Computed values

Ta3W2Al5 [P4/mmm], lattice parameters set to Ta3W2Ru5 values by DFT-PBEsol → mean nearest-neighbour distance 2.707 Å, mean distance d_avg of the 12 nearest atoms from the Al site 2.787 Å
KNbO3 [Amm2] by DFT-r2SCAN (remark: doubtful) → computed lowest direct bandgap 3.368 eV
TaW2CN2 [Amm2] by DFT-PBEsol → crystallographic density Dx 15.69 g cm⁻³, mean nearest-neighbour distance 2.181 Å, unit-cell parameter a 2.850 Å, b lattice parameter 2.903 Å, c lattice constant 15.06 Å, mean distance d_avg of the 6 nearest atoms from the Ta site 2.227 Å
FePt2Ni [P4/mmm] by DFT (LDA) → electronic DOS in a window of about ±0.2 eV centered on the Fermi energy 0.938 states/eV per atom, mean Fermi velocity ⟨vF⟩ 3.322 10⁵ m/s, DOS spin polarization near EF -52.54 %, maximum local spin moment 2.991 μ_B
InGaAlSb3 [Cm] by DFT-PBEsol (remark: without LO-TO splitting) → top zone-centre optical mode 306 cm-1
NiS [P4_2/mmc], lattice parameters set to PtS values by DFT-PBEsol → θD^el 342.3 K; vs experimental value: unstrained NiS (phase not stated): Debye temperature 287 K (calorimetric, from heat capacity near 40 K, apparently counted per formula unit rather than per atom)
Ni6GaSi [P4/mmm], uniaxially strained by +2% along [110] by DFT (LDA) → mean ε_trans -0.632 %
Sr2In2O5 [Ima2], lattice parameters set to Ba2In2O5 values by optB88-vdW → electron effective mass m* 0.25 m_0
PbMgSSe [P-6m2] by rev-vdW-DF2 → ΔEf -0.7 eV per atom
TaCrAlC [P-3m1], at 20 GPa by AM05 → electronic DOS in a window of about ±0.2 eV centered on the Fermi energy 0.374 states/eV per atom
In2Hf2O7 [C2/m], +2.25% shear strain between [010] and [100] by DFT-PBE → mean nearest-neighbour distance 1.999 Å, shortest In nearest-neighbour distance 2.121 Å, longest In bond length in the first coordination shell 2.331 Å
PdCo2B [Pnma] by DFT-PBE → electronic DOS in a window of about ±0.4 eV centered on the Fermi energy 0.949 states/eV per atom, DOS spin polarization near EF -57.67 %, maximum local spin moment 1.253 μ_B
InSe, sheet by PBE+D4 → computed lowest direct bandgap 1.718 eV
Mg6CuO7 [R-3m] by MACE-MPA-0 (machine-learned potential) → atomic volume 10 Å3/atom
TaSnSe4 [P-3m1], +1.5% biaxial strain in the (0001) plane by DFT-PBEsol → computed band-gap energy 0.0 eV
MgZnCl4 [C2/m] by PBE+D3(BJ) → electron effective mass m* 0.47 m_0
InSn [R-3m] by DFT-PBEsol → crystallographic density Dx 7.496 g cm⁻³, mean nearest-neighbour distance 3.291 Å, unit-cell parameter a 3.349 Å, c lattice constant 15.98 Å, minimum distance from Sn to any other atom 3.291 Å
KLaCrO3 [Imm2], lattice parameters set to KYCrO3 values by DFT-PBEsol → electronic DOS in a window of about ±0.2 eV centered on the Fermi energy 0.431 states/eV per atom, DOS spin polarization near EF 69.04 %, maximum local spin moment 2.037 μ_B
CdPb5O6, atomically thin sheet by revPBE → ionization energy 4.2 eV
CaIn [Pm-3m] by DFT-PBE → unit-cell parameter a 3.870 Å, crystallographic density Dx 4.438 g cm⁻³, mean nearest-neighbour distance 3.352 Å; vs experimental value: a = 3.856 Å (CsCl type)
Au2In [P6_3/mmc] by DFT-PBE → atomic volume 20 Å3/atom
TiRuO4 [Cmmm], (100) in-plane biaxial strain of -1.5% by DFT-PBE → atomic volume 11 Å3/atom
GaInN2 [P3m1], at 0.5 GPa by PET-OMat-S (machine-learned potential) → frequency of the lowest Γ-point optical mode (negative values denote imaginary frequencies) 111.1 cm-1
TiWO5 [I4mm], at 12 gigapascals by DFT-HSE06 → computed band-gap energy 2.3 eV
In6GaP2As5 [R3m] by PET-MAD-S 1.6 (machine-learned potential) → modulus of rigidity (Hill average) 27.17 GPa, Young's modulus (Voigt–Reuss–Hill average) 70.65 GPa, elastic stiffness constant C11 100.4 GPa, elastic stiffness constant C12 40.59 GPa, elastic stiffness constant C13 34.34 GPa, elastic stiffness constant C33 111.6 GPa
Zr3Mo2N5 [R-3m], (0001) in-plane biaxial strain of -1% by DFT-PBEsol → atomic volume 11 Å3/atom
Nb2B [P-3m1], lattice parameters set to Nb2C values by DFT-PBE → electronic DOS in a window of about ±0.2 eV centered on the Fermi energy 0.609 states/eV per atom, mean Fermi velocity ⟨vF⟩ 4.184 10⁵ m/s
BaZrS3 [P6_3/mmc] by DFT-PBE → unit-cell parameter a 6.928 Å, c lattice constant 6.257 Å, crystallographic density Dx 4.147 g cm⁻³, mean nearest-neighbour distance 2.745 Å
Si6Ge3CSn2 [Cm], -2.25% biaxial strain parallel to (001), zero out-of-plane strain by PET-MAD-S 1.6 (machine-learned potential) → elastic strain energy 13.16 meV atom⁻¹, mean in-plane stress (negative in compression) -4.660 GPa
Ge2SbAlTe5 [P3m1], (0001) in-plane biaxial strain of -1% by rev-vdW-DF2 → unit-cell parameter a 4.142 Å, c lattice constant 17.03 Å, crystallographic density Dx 6.117 g cm⁻³, mean nearest-neighbour distance 2.900 Å, shortest Te nearest-neighbour distance 2.774 Å, longest Te bond length in the first coordination shell 3.224 Å
Al2BN3, atomically thin sheet by DFT-PBEsol → computed lowest direct bandgap 3.308 eV
TaNiSi4 [F222] by LAK → computed band-gap energy 0.0 eV